Formula & Symmetry & Case & Theory & Remark & Result \\
\hline
bare tetragonal W2N(001), of the β-Mo2N type & - & recoil ejection of N from the surface, N knocked outward at 0° to the surface normal, no atom higher, 5 N-W bonds to the substrate, 1.46 nm² supercell at 0 K & r2SCAN+rVV10 on r2SCAN geometries & not checked against measurements & energy cost of removing a neutral nitrogen atom with all atomic positions fixed 8.29 eV \\
4H-carborundum & - & carbon on the silicon site paired with a fluorine-on-carbon substitution, on a hexagonal Si lattice site and a quasi-cubic C lattice site, total spin moment 1 μB in the +2 charge state and 0 μB in the +1 charge state & r²SCAN & may be a broken-symmetry spin state & mass-weighted displacement ΔQ between charge states +2 and +1 3.15 amu^½ Å; largest single-atom relaxation between charge states +2 and +1 0.63 Å \\
monoclinic HfO2 & P21/c & Lu on Hf's site next to Ti on Hf's site, in its lowest form at each charge & HSE & the supercell may bias an open shell's anisotropy; not checked against measurements & lowest eigenvalue of the elastic dipole tensor in charge state +1, with the Fermi level at the VBM (positive for lattice expansion) -0.9 eV; P$_{2}$ (principal elastic dipole components ordered P$_{1}$ ≤ P$_{2}$ ≤ P$_{3}$, positive = expansive), q = +1, E$_{F}$ = E$_{VBM}$ -0.1 eV; largest elastic dipole eigenvalue at charge +1, Fermi energy at the valence-band maximum (positive if the lattice expands) 3.5 eV \\
Ir in place of one Al atom 1.1 Å below the Al-terminated Al3Ti(110) surface & - & - & r2SCAN+rVV10 on rescaled rev-vdW-DF2 geometries & the same calculation in rev-vdW-DF2 missed its lab check on pure metals & substitutional formation energy E$_{form}$ (Ir supplied by solid iridium, Al removed to solid aluminum) -0.59 eV; ΔE$_{seg}$ (this site minus the equivalent site at 4.0 Å depth) -0.84 eV \\
amorphous Si$_{3}$N$_{4}$ with surface densities of 4.3 F per nm² and 4.3 NH per nm² & - & surface Si atom (bonded to 3 N, and to O of the adsorbate; 3.8 Å below the adsorbate-free surface's top heavy atom; one of 2 alike) beside adsorbed atomic O, 0.86 nm⁻² coverage & r2SCAN ΔSCF on r2SCAN+rVV10 geometries & its lab check passed, but had no case like this; one small patch, and a learned potential made the glass; the surface is metastable, as it has a lower form; a bond of the surface opens & Si 2p3/2 BE (vs. E$_{vac}$ of the adsorbate-free surface, one-point calibration to experiment) 106.85 eV; ΔBE(Si 2p3/2) vs. the substrate peak -0.17 eV; ΔBE_initial(Si 2p3/2) vs. substrate peak -0.37 eV; final-state term of ΔE$_{B}$(Si 2p3/2) relative to the substrate peak 0.20 eV \\
surface step SiH$_{3}$Cl* → SiH$_{3}$* + Cl* on the Ni termination of δ-Ni$_{2}$Si(100) (cell axes b < a < c) covered beforehand with 5.7 CO per nm² & - & slab area 1.05 × 10⁻¹⁴ cm² per cell & r2SCAN+rVV10//rev-vdW-DF2 & the same calculation in rev-vdW-DF2 missed its lab check on clean surfaces' barriers; the layer rearranges into a higher form than its reference, and a lower one may exist; it may split as it lands; the barrier may be too high, as the path starts above the reactants' lowest state; no saddle was found on the path & barrier along the proposed path, relative to the adsorbed reactant 0.93 eV \\
fluorinated wurtzite ZnO(10$\bar{1}$0) slab, 11.9 F per nm² & - & F atom (bonded to Mo; one of 3 alike) of intact adsorbed MoF6, 0.75 nm⁻² coverage & r2SCAN+rVV10 & the surface is metastable, as it has a lower form; partly dissociated, with a bond stretched by over 18%; at best metastable, as a reacted form is lower; a bond of the surface opens & d_F-Mo 1.85 Å; height above the topmost non-hydrogen atom of the adsorbate-free surface 0.9 Å \\
unmodified TiN (100) surface & - & ordered monolayer of the alcohol C10H5F17O (R-OH → RO* + ½ H2, R = 1H,1H,2H,2H-perfluorodecyl) & BEEF-vdW on rev-vdW-DF2 geometries & not checked against measurements; a small difference, which magnifies errors & reaction energy ΔE$_{r}$ per molecule inserted into the monolayer (from 2.80 to 3.20 molecules/nm², negative if downhill) -1.7 eV; reaction energy ΔE$_{r}$ per molecule inserted into the monolayer (from 3.20 to 3.74 molecules/nm², negative if downhill) -2.8 eV \\
In-Ga-Zn oxide (amorphous, 1:4:1 metal atomic ratio) & - & O atom (neighbours Ga at 1.84 Å (which has 4 O), Zn at 2.04 Å (5 O), Ga at 2.18 Å (5 O), In at 2.27 Å (6 O)), defect-free quenched configuration #5 & HSE06 ΔSCF on r2SCAN geometries & not checked against measurements; a learned potential made the glass & ΔE$_{B}$(O 1s) with respect to the pristine-film O average -0.57 eV \\
dissociation step *CCHCHC → *CHCHC + *C on the Al-terminated (10$\bar{1}$1) facet of Ni$_{2}$Al$_{3}$ & - & - & optB88-vdW//rev-vdW-DF2 & not checked against measurements & energy change of the surface reaction, each species adsorbed on its own -0.52 eV \\
rhombohedral lanthanum aluminium oxide & - & vanadium-on-aluminum substitution, spin magnetic moments of 1 and 2 μB in charge states +1 and 0, respectively & HSE & - & (+1/0) donor level above the valence band 2.71 eV; (+1/0) donor level below the conduction band 2.75 eV \\
unmodified GaN (10$\bar{1}$0) surface & - & ordered monolayer of C6H6O (R-OH → RO* + H*, R = phenyl, H* on a surface anion), areal density 3.04 nm⁻², 1-molecule supercell & rev-vdW-DF2 & this kind of calculation missed its lab check & ML thickness (top atom of uncoated substrate to top atom of film, leaving out H) 3.8 Å \\
α-aluminum(III) oxide & R$\bar{3}$c & molybdenum-on-aluminum substitution, spin magnetic moments of 1 and 2 μB in charge states +2 and +1, respectively & HSE & such values missed their lab check & PL FWHM (0 K, electron capture, initial charge +2) 0.76 eV; emission FWHM at 0 K for hole capture in charge state +1 0.70 eV \\
monoclinic gallium sesquioxide & - & calcium-on-gallium substitution paired with a silicon-on-gallium substitution, charge +1, spin 1/2, on the Ga site with 4 O at a mean 1.84 Å and the Ga site with 6 O at a mean 2.00 Å, about C1 symmetry, nucleus: Si with 4 O at 1.62 to 1.66 Å, part of the defect, 4.82 Å from the atom with the most spin & HSE & the isotropic part lacks core polarization & Fermi-contact hyperfine coupling a for silicon-29 0.09 MHz; anisotropic ²⁹Si hyperfine constant b (A∥ = a + 2b) -0.13 MHz \\
F_i near the SiO$_{2}$/Si(001) interface in model 2 & - & 1.3 Å into Si from interface 1, 2 Si bonds at q = +1, 1 Si bonds at q = -1 & HSE & one site in one model; includes a wider rearrangement of the stack; its rebonding leaves an atom further out short of a bond; the defect moves or rebonds away from this site; its depth differs with its charge; this method missed its lab check & effective correlation energy U for defect charge q = 0 -0.24 eV \\
In-Ga-Zn oxide (amorphous, 1:1:4 metal atomic ratio) & - & O atom (bonded to 2 Ga and 1 Zn at 1.87 to 2.02 Å), defect-free quenched configuration #6 & r²SCAN & such values missed their lab check; a learned potential made the glass & ¹⁷O NMR quadrupolar coupling parameter C_Q 4.49 MHz; η$_{Q}$ 0.69 \\